Calculated properties

According to DFT (r2SCAN), GaPd2Zr2Sb (R3m) has a density of 7.91 g/cm³, an energy above competing phases of 68 meV/atom, a cohesive energy of 4.95 eV/atom and a states at Fermi level of 0.23 per eV per atom.